First-principles data

| Crystal | Space group | Case | Theory | Result |
|---|---|---|---|---|
| BaBiSbO6 | P312 | - | DFT-r2SCAN | calculated density 6.245 g/cc; mean distance to the closest neighbouring atom 2.096 angstrom; lattice parameter a 5.475 angstrom; c lattice constant 5.778 angstrom; average nearest-neighbor distance at the 6-coordinate Sb site 2.003 angstrom |
| YTaN2O | P2_1/c | - | DFT-PBEsol | G_Hill 97.81 GPa; E_Hill 254.0 GPa; Hill-averaged Poisson ratio 0.299; polycrystalline P-wave velocity 6.333 km s⁻¹; polycrystalline transverse sound velocity 3.393 km s⁻¹ |
| intermetallic NpAlGa | P6/mmm | (0001)-plane biaxial strain: +1.2% | HISS | theoretical VBM–CBM gap 0.00 eV |
| In2GaAlN4 (indium gallium aluminum nitride) | Amm2 | - | DFT-r2SCAN | average volume per atom 13.1 Å³/atom |